compound; symmetry; case; functional; result
CdZrCu4; F-43m, no. 216; -; DFT (LDA); density of states within about 0.2 eV of the Fermi energy 0.229 states/eV per atom
HfTa3C2As2; P3m1, no. 156; -; OFR2; density of states within about 0.2 eV of the Fermi energy 0.246 states/eV per atom
PtNi4; I4/m, no. 87; -3% strain applied along the [110] axis; DFT-HSE06; "density of states within about 0.2 eV of the Fermi energy 0.276 states/eV per atom; spin polarization around the Fermi energy -21.57 %; largest local magnetic moment (spin contribution) 1.099 μ_B; strain energy 1.089 meV per atom; σ_uniaxial (tensile > 0) -1.757 GPa"
Sr2PdGe; Amm2, no. 38; cell parameters taken from Ba2PdGe; DFT-PBEsol; "density of states within about 0.2 eV of the Fermi energy 0.602 states/eV per atom; average electron speed at the Fermi level 3.726 10⁵ m/s; direction-averaged Drude plasma frequency 3.007 eV; (ρλ)_avg over directions 24.63 10⁻¹⁶ Ω m²"
Nb2TiSiC4; P3m1, no. 156; [1-100], [0001] shear strain component = +3%; LDA+SOC; density of states within about 0.2 eV of the Fermi energy 0.481 states/eV per atom
Sr2ScLaIr; P4/mmm, no. 123; -; HISS; density of states within about 0.2 eV of the Fermi energy 0.741 states/eV per atom
MnRuNiAl; F-43m, no. 216; +2.25% strain applied along the [001] axis; SCAN+rVV10; "density of states within about 0.2 eV of the Fermi energy 0.472 states/eV per atom; average electron speed at the Fermi level 1.763 10⁵ m/s; spin polarization around the Fermi energy 82.26 %; largest local magnetic moment (spin contribution) 3.426 μ_B; strain energy 4.108 meV per atom; σ_uniaxial (tensile > 0) 4.427 GPa"
LaPdHgGa2; I-4m2, no. 119; -; DFT-r2SCAN; density of states within about 0.2 eV of the Fermi energy 0.575 states/eV per atom
In3SbTe2; Immm; at 1.5 GPa; vdW-DF2; density of states within about 0.2 eV of the Fermi energy 0.376 states/eV per atom
Sc3Pd2Ru; P4/mmm; -; DFT-HSE06; "density of states within about 0.2 eV of the Fermi energy 0.320 states/eV per atom; Hill shear modulus 50.41 GPa; E_Hill 133.7 GPa; elastic stiffness coefficient c11 205.6 GPa; elastic stiffness coefficient c12 98.24 GPa; elastic stiffness coefficient c13 95.86 GPa"
Nb5Pt; Cmmm; -; DFT-r2SCAN; density of states within about 0.2 eV of the Fermi energy 0.767 states/eV per atom
ZrTiW; Imma, no. 74; -; DFT (LDA); density of states within about 0.2 eV of the Fermi energy 1.389 states/eV per atom